## Ac₂NiH₆ (P2₁/m, #11)
HSE results
calculated smallest valence-to-conduction band separation at the same k-point: 1.53 eV

## Cs₂FeCrS₄ (Imm2, #44)
r²SCAN results
net magnetic moment μ: 1.00 μ_B/atom